First-principles data

clean Co(0001), reaction Ru(EtCp)2 → C14H17Ru* + H* (by C-H scission; Ru(EtCp)2 = bis(ethylcyclopentadienyl)ruthenium) at a full inhibitor layer of butanethiol (bound by BuSH → C4H9S* + ½ H2; 6.1 per nm²), 1.47 nm² surface unit cell, gas-phase pressure of 10 Pa; transition-state theory on optB88-vdW//r2SCAN+rVV10 (remark: not checked against measurements; a surface atom is drawn up, over an unknown barrier; from a constrained structure, not a true saddle; with estimated vibrations); Arrhenius activation energy for reaction from the adsorbed state (250 °C) 4.87 eV; log10 of the rate constant from the adsorbed state in s⁻¹ at 250 °C -33.9; log10 of the reaction probability per surface collision at 250 °C -46.6
one Mn atom on free-standing monolayer h-BN with a single B vacancy, at 2% biaxial tension; HSE06+rVV10 on r2SCAN+rVV10 geometries (remark: the same calculation in r2SCAN+rVV10 missed its lab check); adsorption energy at the most stable site, relative to the isolated atom (positive = bound) 7.80 eV; transition-state energy for penetration relative to the free atom -7.38 eV
Ag(111) slab, initially bare, with I surface coverage of 6.9 atoms per square nanometre, 0.86 nm² slab cell; r2SCAN+rVV10 (remark: a rebuilt layer, which a real surface needn't reach); mean QTAIM (Bader) atomic charge of added I bonded to 5 Ag -0.29 e; average I–Ag distance for added I with 5 bonded Ag neighbours 3.047 Å
one Na adatom on free-standing monolayer 1T-PtSe2 with one Pt vacancy, transition state for permeation through the layer; r2SCAN+rVV10; deformation energy, E_def, of the 2D sheet 1.38 eV
amorphous In-Ga-O with In:Ga = 1:5, Ga atom (bonded to 5 O; to 4 O without the defect; 3.57 Å from the defect) at interstitial H (charge -1; as a hydroxyl; nearest metals Ga at 2.4 Å, Ga at 2.7 Å, In at 2.7 Å, Ga at 2.9 Å and Ga at 3.6 Å); r2SCAN meta-GGA (remark: not checked against measurements; a learned potential made the glass; metals trap two of the electrons, and in HSE06 such forms are almost never as stable as charge +1; includes a lasting rearrangement of the glass; without the cell's charged background, about 0.2 eV higher per unit of positive charge; with the core hole its sign may differ); initial-state Ga 1s core-level shift (CLS) from the mean Ga binding energy in the defect-free film 0.28 eV; change in the atom's initial-state Ga 1s binding energy on introducing the defect 0.24 eV
S adatom on Cu(111); r2SCAN+rVV10; nearest Cu neighbor distance at the minimum-energy binding site 2.21 Å; height above the topmost atom of the clean surface at the most stable adsorption site 1.65 Å; Bader charge in the most favourable adsorption site -0.64 e; adatom spin moment magnitude (Hirshfeld) at the preferred adsorption site 0.00 Bohr magnetons; E_hcp − E_fcc 0.040 eV
a free-standing (001) film of 6 cation layers cut from tetragonal (P42/nmc) HfO2, indexed on a 3.6 × 3.6 × 5.2 Å cell, 2×1 cell, bare; r2SCAN+rVV10 (remark: not checked against measurements; it may have no barrier to the lower form; only metastable); surface stress f along the 10.08 Å cell axis (f > 0 for tension) 1.38 N/m; surface stress τ transverse to the 10.08 Å unit-cell edge (τ > 0 tensile) 1.38 N/m; absolute off-diagonal component of the surface stress tensor, with one axis along the 10.08 Å cell edge 5.46 N/m
aqueous cleavage of the Si-H bond of Si(OSiH3)3-H (a cluster model of silicon's native oxide) by HO2⁻ (keeping its O-O bond), 3 extra explicit H2O, [etchant] = 1 M, associative pathway; ωB97M-V/SMD//B3LYP-D4 (remark: this method missed its lab check; the change with temperature is unreliable); maximum Gibbs energy rise from the reactants or any minimum to a later transition state at 80 °C 61.0 kJ mol⁻¹; lg(k/s⁻¹) per bond from Eyring theory at 80 °C and c(etchant) = 1 mol/L 3.8
vacuum-separated Hf0.5Zr0.5O2 (001) slab containing 6 cation planes and constructed from the non-centrosymmetric orthorhombic structure (space group Pca2_1), polar along c, alternating Hf/Zr cation planes, 26 Å² surface cell with 1 O per face exchanged for 2 F each, faces named after the polarization direction as cut; one-shot HSE06 on r2SCAN+rVV10 orbitals and geometries (remark: not checked against measurements; the film left that phase as it relaxed, and what it became depends on the search; rough, as the bare film leaves this phase); total-energy change per oxygen atom of the bare film replaced by 2 F, with uptake of HF and release of H2O (exothermic if negative) -2.484 eV
clean Mo(110), reaction MoCl5 → MoCl4* + Cl* at a full inhibitor layer of isopropanol (bound by iPrOH → C3H7O* + ½ H2; 3.9 per nm²), in-plane cell area 1.54 nm²; r2SCAN+rVV10 (remark: other bonds change too; the inhibitors move aside, over an unknown barrier); shorter reacting Mo-Cl distance at the transition state 3.11 Å; transition-state Mo-Cl distance of the reacting pairs, longer of the two 3.61 Å; Mo–Mo distance at the reaction center in the transition-state structure 2.64 Å
w-Al0.75Sc0.25N with 12.5% Ti and 4.17% compensating vacancies on the cation sublattice, no applied stress, one SQS realization with cell contents Al28Sc12Ti6N48; r2SCAN+rVV10; ECN of Al 4.0; mean Al bond length 1.899 Å; ECN of Ti 4.0; mean Ti bond length 1.953 Å; ECN of Sc 4.2; mean Sc bond length 2.096 Å
bare Ru(0001), tetrakis(dimethylamido)hafnium adsorbed on a full inhibitor layer of isopropanol (bound by iPrOH → C3H7O* + ½ H2; 3.8 per nm²), less one molecule per cell,, 1.57 nm² cell; r2SCAN+rVV10 (remark: it binds more strongly between the inhibitors; the inhibitors move aside, over an unknown barrier); shortest distance from the molecule's N to the surface's Ru 2.21 Å; shortest distance from the molecule's Hf to the surface's Ru 2.96 Å; height of the precursor's Hf relative to the undisturbed layer's topmost non-H atom -0.9 Å; total Bader charge of the adsorbed molecule 0.03 e